Computed values

Sc substituting for Al at the Σ3 (112)[1-10] symmetric tilt grain boundary in L12 Al3Sc, 0.61 at/nm² of solute / PBEsol + Landauer transport (remark: the same calculation in r2SCAN missed its lab check on pure metals' clean boundaries; may not be converged) / RA_doped − RA_clean: 0.010 fΩ m² / Sharvin-corrected specific resistance: 1.75 fΩ m² / R̄: 49.6 % / Landauer conductance per unit area: 0.2843 ×10¹⁵ S/m²
the gas-phase protolysis WH2Cp2 + HCl → WHCp2Cl + H2 / transition-state theory with Eckart tunneling on ωB97M-V//ωB97X-D3(BJ) (remark: this method missed its lab check on rates) / log10 k at 100 °C (high-pressure limit, k in cm³ molecule⁻¹ s⁻¹): -29.1 / log10 k at 200 °C (high-pressure limit, k in cm³ molecule⁻¹ s⁻¹): -25.6 / log10 k at 300 °C (high-pressure limit, k in cm³ molecule⁻¹ s⁻¹): -23.3 / log10 k at 400 °C (high-pressure limit, k in cm³ molecule⁻¹ s⁻¹): -21.6
wurtzite gallium mononitride, H-vacancy pair (H_i–V_N), charge +2, C3v symmetry, atom: the defect's H, with 4 Ga as neighbours / r2SCAN (remark: the H fills the vacancy) / Einstein frequency along the stiffest axis (all other atoms fixed): 719 cm^-1 / middle principal Einstein frequency of the atom with the rest of the lattice held fixed: 693 cm^-1 / lowest vibrational wavenumber from the single-atom partial Hessian (all other atoms frozen): 680 cm^-1
amorphous In-Ga-Zn oxide (In:Ga:Zn = 3:1:2), Ga atom (with a share of the trapped electrons; neighbours O at 1.86, 1.87 and 1.90 Å; nearest metal In at 2.57 Å; 1.85 Å from the defect) at an O vacancy holding one H (charge -1; as H on metal; the missing O was bonded to 2 In, 1 Ga and 1 Zn; nearest metals Ga at 1.9 Å, Zn at 1.9 Å, In at 2.1 Å, In at 2.3 Å and In at 3.7 Å) / r2SCAN (remark: not checked against measurements; a learned potential made the glass; metals trap two of the electrons, and in HSE06 such forms are almost never as stable as charge +1; without the cell's charged background, about 0.2 eV higher per unit of positive charge; with the core hole its sign may differ) / Ga 1s XPS binding energy shift (initial-state approximation) referenced to the mean of all Ga sites in the defect-free film: 0.09 eV / Ga 1s binding energy shift in the initial-state approximation, relative to the same atom without the defect: -0.03 eV
Ba–Pt pair (neutral atoms, isolated), lowest electronic state found, head-on collision, vs. center-of-mass energy / scalar-relativistic LDA (remark: not checked against measurements; lacks spin-orbit coupling, which matters here) / classical turning point at 1 eV: 1.816 Å / classical turning point at 3 eV: 1.768 Å / classical turning point at 10 eV: 1.657 Å / classical turning point at 30 eV: 1.488 Å / classical turning point at 100 eV: 1.251 Å
CH3CCH adsorbed on the N-terminated (10-11) surface of ε-TaN / r2SCAN+rVV10//rev-vdW-DF2 (remark: the same calculation in rev-vdW-DF2 missed its lab check on binding energies) / G_ads (harmonic), 10 Pa, 200 °C: -2.55 eV / G_ads (harmonic), 10 Pa, 300 °C: -2.27 eV / G_ads (harmonic), 10 Pa, 400 °C: -2.00 eV
[ScF6]3- in aqueous media, six-coordinate octahedral, total spin 0 / B3LYP-D4/C-PCM with no outer waters / d(Sc–F): 2.046 Å
Si-O scission by OH⁻(aq) in Si(OH)3-OHf(OH)3 (Hf silicate cluster), 3 additional explicit H₂O, etchant at 1 mol L⁻¹, associative reaction path / ωB97M-V/SMD//B3LYP-D4 (remark: this method missed its lab check; the metal has fewer neighbors than in many solids, so may react far more easily than its film; the metal may hold too few waters; forms with a further bridge, which can be much lower, were left out) / gas-phase electronic component of the free-energy barrier at 25 °C: 75.8 kJ/mol / implicit-solvent correction to the activation free energy at 25 °C: 7.4 kJ/mol / zero-point component ΔE_ZPE of the Gibbs activation energy at 25 °C: -4.7 kJ/mol / thermal enthalpy contribution to ΔG‡ at 25 °C: -0.2 kJ/mol / activation entropy term −TΔS‡ at 25 °C: 0.3 kJ/mol
bare CoSi2(111), ending in a Si-Co-Si trilayer, Cl atom (bonded to Si of the surface) of reacted TaCl5 (split into Cl3Ta (on Co and Si), Cl (on Si) and Cl (on Co and Si)), coverage 0.91 per nm² / r2SCAN+rVV10 (remark: other products may be lower) / d(Cl–Si_surf): 2.08 Å / height h above the top non-H atom of the adsorbate-free slab: 2.8 Å
interstitial O in a stack of orthorhombic Hf0.5Zr0.5O2 between TiN(111) electrodes, 2.6 Å inside the electrode from interface 1, 6.3×10¹³ per cm² / HSE06 (remark: one site in one model; only metastable here; the oxide holds a little charge at the Fermi level; run without spin; only its sign was checked against measurements) / Δφbn (positive if EWF rises): -0.01 eV
gas-phase dissociative electron attachment e⁻ + ZnMe(OCH2CF3) → ZnMe + OCH2CF3⁻ / PBE0-D3(BJ)//ωB97X-D3(BJ) (remark: not checked against measurements) / reaction threshold energy from thermochemistry at 0 K: 1.45 eV
OH-terminated m-HfO2(-111) (terminal OH: 2.3 nm⁻², bridging OH: 2.3 nm⁻²), O atom (in C3H5O2; bonded to C, and to Hf of the surface; one of 2 alike) of reacted EtCOOH (split into C3H5O2 (on Hf) and H (on O)), 0.76 nm⁻² coverage / HSE06 ΔSCF on r2SCAN+rVV10 geometries (remark: its lab check passed, but had no case like this; other products may be lower) / O 1s core ionization energy (relative to the vacuum level of the surface with no adsorbate, calibrated using one experimental peak): 537.10 eV / O 1s relative binding energy (substrate line set to zero): 1.91 eV
wurtzite AlN(0001) capacitor with short-circuited Pt(110) electrodes, 8 cation layers, fcc platinum pseudomorphic to the film, single ferroelectric domain, abrupt junctions / PBEsol with a finer k-mesh on r2SCAN+rVV10 geometries (remark: the same calculation in r2SCAN+rVV10 missed its lab check; an electrode reconstructed; includes any change in the interface's bonding) / change in the interfacial barrier EC − EF on ferroelectric switching (P away from minus toward the electrode): 0.12 eV
gas-phase reaction ReO3(OMe) → ReO3 + OMe / a collision-limit estimate on ωB97M-V//PBE0-D3(BJ) (remark: not checked against measurements) / log10 of the upper-bound first-order rate constant (s⁻¹) in the high-pressure limit at 200 °C: -23.8 / log10 of the upper-bound first-order rate constant (s⁻¹) in the high-pressure limit at 300 °C: -16.4 / log10 of the upper-bound first-order rate constant (s⁻¹) in the high-pressure limit at 400 °C: -11.2
amorphous indium gallium zinc oxide (In:Ga:Zn = 2:2:1 in atomic ratio) with interstitial hydrogen, q = -1, d(H–In) = 1.79, 2.30, 2.42 Å, shortest d(H–O) = 2.40 Å / r2SCAN (remark: a learned potential made the glass; this method's wavenumbers just missed their lab check) / wavenumber of the stiffest harmonic H mode: 1576 cm^-1 / H Bader charge: -0.44 e
gaseous GaCl(OEt), name: chloro(ethoxo)gallium / PBE0-D3(BJ)//ωB97X-D3(BJ) (remark: not checked against measurements) / ionization energy without geometry relaxation: 8.64 eV / ionization energy (adiabatic): 7.56 eV / EA (vertical): 1.87 eV / EA_adiab: 2.60 eV / E(neutral) − E(anion) at the anion's equilibrium geometry: 3.18 eV
EtSH adsorbed on bare Ta(110), coverage 0.81 per nm², reacted: split into C2H5S (on Ta) and H (on Ta), 1 S-H bond opened / rev-vdW-DF2 (remark: the same calculation in r2SCAN+rVV10 missed its lab check; other products may be lower) / reactive adsorption energy relative to the gas-phase molecule (negative = exothermic): -4.11 eV
gas-phase reaction SnMe(NH2)3 → Sn(NH2)3 + Me / CCSD(T)//PBE0-D3(BJ) / enthalpy of bond dissociation at 298 K: 276.7 kJ/mol
a-InGaZnO (In:Ga:Zn = 1:2:1), metal atom (of those within 4 Å) whose 1s level changes most at an O vacancy (charge +2) / LAK on r2SCAN geometries (remark: such values missed their lab check; a learned potential made the glass; some sites include a lasting rearrangement of the glass) / zinc-67 quadrupolar coupling magnitude C_Q averaged across 5 sites where the atom is zinc: 40.3 MHz / ⁶⁷Zn C_Q magnitude (min of 5 Zn sites): 27.8 MHz / maximum magnitude of the ⁶⁷Zn quadrupolar coupling constant C_Q over 5 sites where that atom is Zn: 56.9 MHz / ⁶⁷Zn NQCC (C_Q) magnitude scatter (1σ, N = 5 Zn sites): 11.6 MHz / average absolute value of e²qQ/h (C_Q) for ⁷¹Ga at 7 such sites occupied by gallium: 28.7 MHz / magnitude of the weakest ⁷¹Ga NMR quadrupolar coupling C_Q among 7 such Ga sites: 9.5 MHz
3C-carborundum, Ge on the C site, with 1 × 10²⁰ cm⁻³ of charge-neutral defects / HSE06 (partly with r2SCAN force constants) + T-matrix and Boltzmann transport (remark: the same calculation in r2SCAN missed its lab check; may not be converged in the phonon mesh) / loss of lattice thermal conductivity (LTC) at 300 K: 59 % / defect contribution to the thermal resistivity at 300 K: 2.6 m K/kW
gaseous MoMe(CO)⁺, quintet, cation of: carbonyl(methyl)molybdenum / ωB97X-D3(BJ) / zero-point vibrational energy (ZPVE): 1.142 eV / lowest vibrational frequency in the harmonic approximation: 78 cm^-1 / ω_max (harmonic): 3146 cm^-1
Mo3Al [Pm-3n], Ni on the Al site / PBEsol (remark: not checked against measurements) / formation energy above that of the most favorable Ni site, at the Mo-rich extreme where the formation energy of a native defect falls to zero: 0.00 eV / formation energy above that of the most favorable Ni site, at the Al-rich extreme where the formation energy of a native defect falls to zero: 0.84 eV / formation energy relative to the most stable Ni site, at the midpoint of the chemical potential range: 0.00 eV
O vacancy decorated with 2 F atoms near the amorphous SiO2/amorphous InGaZnO4 interface, 1.2 Å from interface 2 on the amorphous InGaZnO4 side / r2SCAN (remark: one site in one model; includes a wider rearrangement of the stack; a lower structure may be missing; not checked against measurements) / total detachment energy of 2 F to free atoms, Fermi level at the valence band edge of amorphous InGaZnO4: 6.87 eV / binding energy of 2 F relative to free atoms (positive = bound), with the Fermi level at midgap of amorphous InGaZnO4: 8.38 eV
gaseous PBr, name: phosphorus monobromide / ωB97M-V without VV10//ωB97X-D3(BJ) / total dipole moment: 0.38 D
surface reaction C2H5_ads → CH3_ads + CH2_ads on C54 TiSi2(111), Si termination / RPBE//rev-vdW-DF2 (remark: not checked against measurements) / ΔE_rxn (species adsorbed separately): 0.46 eV
β-Si3N4(0001) surface with OH and NH densities of 6.0 and 6.0 nm⁻², respectively, reaction Ru(PhEt)(Et-chd) → Ru(PhEt)* + Et-chd (Ru(PhEt)(Et-chd) = (1-ethyl-1,4-cyclohexadiene)(ethylbenzene)ruthenium), supercell area of 1.50 nm² / ωB97M-V//r2SCAN+rVV10 (remark: r2SCAN+rVV10 missed its lab check on barriers; a lower path may exist; from a constrained structure, not a true saddle; the slab has a lower form) / activation energy Ea referenced to the adsorbed state: 2.73 eV / TS energy relative to separated reactants: 1.71 eV
unsupported (001) nanosheet comprising 6 cationic layers of orthorhombic Pca21-Hf0.5Zr0.5O2, polar axis c, Hf and Zr in alternate planes, with 1 × (3 O replaced by 2 N) on each face per 26 Å² cell, faces named by its polarization as cut / r2SCAN+rVV10 (remark: not checked against measurements; the film left that phase as it relaxed, and what it became depends on the search; rough, as the bare film leaves this phase) / E_sub per 2 N replacing 3 O (bare film reference, NH3 source, H2O by-product, negative if favorable): 5.695 eV
a-InGaZnO (In:Ga:Zn = 1:4:1), Ga atom (bonded to 5 O at 1.86 to 2.28 Å), no defects, quench #1 / r2SCAN with semicore states (remark: such values missed their lab check; a learned potential made the glass) / ⁷¹Ga C_Q: -10.6 MHz
gas-phase dissociative electron attachment e⁻ + MgEt(NH2) → Mg(NH2) + C2H5⁻ / ωB97M-V//ωB97X-D3(BJ) (remark: not checked against measurements) / reaction threshold energy from thermochemistry at 0 K: 2.76 eV
OH-terminated α-Al2O3(0001) with 15.3 bridging OH nm⁻², band of the rock of CH3 bonded to N (mixed with the bend of OH bonded to two Al; the 2nd highest in wavenumber of 3 such; 2 modes per cell) at the reacting site after the step O-H* + SiMe2(NMe2)2 → O-SiMe2(NMe2)* + HNMe2, simulation cell of 1.4 nm² / PBEsol (remark: not checked against measurements; the product may have lower forms) / infrared intensity per cell for polarization perpendicular to the surface: 1.9 km/mol
amorphous In-Ga-Zn oxide (In:Ga:Zn = 10:1:1), In atom (neighbours O at 2.06, 2.10, 2.15, 2.23 and 2.33 Å; nearest metal In at 2.96 Å; 2.34 Å from the defect) at an O vacancy (charge +1; the missing O was bonded to 2 In and 1 Ga; nearest metals Ga at 2.0 Å, In at 2.3 Å, In at 2.7 Å, Zn at 3.6 Å and Ga at 3.8 Å) / r2SCAN (remark: not checked against measurements; a learned potential made the glass; this method's Ga and In couplings were 30 to 70% too small in two measured radicals; the isotropic part lacks core polarization; this form is never the stable one in HSE06) / A_iso(¹¹⁵In): 441 MHz / principal hyperfine parameter Aii of ¹¹⁵In (smallest in magnitude): 417 MHz / ¹¹⁵In A-tensor principal value (middle by absolute value): 418 MHz / ¹¹⁵In hyperfine coupling tensor principal component (largest in magnitude): 488 MHz
layered hexagonal GaN doped with 2.08 cat% B, held flat, cell and ions relaxed to zero stress, single Ga47BN48 SQS cell / r2SCAN+rVV10 (remark: not checked against measurements) / energy relative to the wurtzite-type (B4) structure: 481.3 meV per formula unit